First-principles data

Formula; Space group; System; Method; Remark; Result
orthorhombic Ti2ZrN; Cmmm; (041)-oriented surface; r²SCAN; -; surface formation energy 2.26 J/m2
rhombohedral Sr6ScAlB6O18; R-3; -; DD-RSH-CAM with spin-orbit coupling; -; calculated bandgap 9.04 eV
Cs2S; Pnma; -; r2SCAN+U+rVV10; -; "modulus of rigidity (G) 7 GPa; E-modulus 19 GPa"
α-GeSe; -; -; phonons at Γ and the response to a field (r2SCAN+D4); -; "AMSET input static dielectric constant ε_0 18.0; effective polar phonon energy 25 meV"
tetragonal InMgCuTe3; I-42d; -; r2SCAN+rVV10; -; magnetic moment per atom 0.00 μB per atom
hexagonal Rb3SeS2; P-62m; -; r2SCAN+rVV10; -; enthalpy of formation -1.10 eV/atom
cubic MgO2; Pa-3; -; r²SCAN; -; static dielectric constant 6.3
AgAlSnSe4; I-4; (100) surface; r2SCAN+rVV10; -; surface formation energy 0.68 J/m2
GdTiSbO6; P312; -; r²SCAN; without scattering by spins; "lattice thermal conductivity along the a axis at 300 K from the Boltzmann transport equation with r2SCAN 7.46 W m⁻¹ K⁻¹; κ_ph(300 K) parallel to b from the Peierls–Boltzmann equation at the r²SCAN level 7.46 W m⁻¹ K⁻¹; c-axis phonon thermal conductivity κ_ph at T = 300 K (Boltzmann transport equation, r²SCAN meta-GGA) 6.06 W m⁻¹ K⁻¹; κ_L (avg., isotopically pure, 300 K, r2SCAN-BTE) 7.04 W m⁻¹ K⁻¹; r2SCAN-BTE phonon thermal conductivity at 300 K, maximised over all directions 7.46 W m⁻¹ K⁻¹"
triclinic NbCaO4; P-1; -; HSE; -; enthalpy of formation -2.72 eV/atom
orthorhombic ZrCaO3; -; (001)-oriented surface; r2SCAN+rVV10; -; valence band maximum below the vacuum level 6.16 eV
tetragonal ZnCd2MgSe4; I-4; -; r²SCAN; -; average volume per atom 26.5 Å^3/atom
triclinic Fe7Ge5O18; P1; -; r2SCAN+U+rVV10; -; "modulus of rigidity (G) 67 GPa; E-modulus 182 GPa"
orthorhombic ZnLaCsTe3; Cmcm; (041)-oriented surface; r2SCAN+rVV10; -; surface formation energy 0.37 J/m2
tetragonal Y5GeS4; I4/m; (310)-oriented surface; r²SCAN; -; workfunction 2.58 eV
monoclinic Ga4SiO8; C2/m; (20-1)-oriented surface; r²SCAN; -; surface formation energy 0.97 J/m2